DFT results

When cubic Ca3InTe4 (Pm-3m) is calculated with GGA-PBEsol, the ΔH_f is -1.29 eV/atom.
When Na3Fe5O9 (C2/c) is calculated with r²SCAN+U, the ΔH_f is -1.76 eV/atom.
We ran r²SCAN on tetragonal CsGaSe2 (I-4m2) and found that its ΔH_f is -1.06 eV/atom.
We ran r²SCAN+rVV10 on tetragonal Li2Co2Ga3 (I4/mmm) and found that its ΔH_f is -0.20 eV/atom.